Calculated properties

[Mo(H$_3$SiO$_4$)(H$_2$O)$_5$]²⁺(aq), octahedral, quartet, ligand bound by 1 O, protonated at O ×3; ligand, in any protonation state: silicate by ωB97M-V/SMD//B3LYP-D4 with 12 explicit outer waters → total intrinsic atomic orbital charge on the outer waters 0.77 e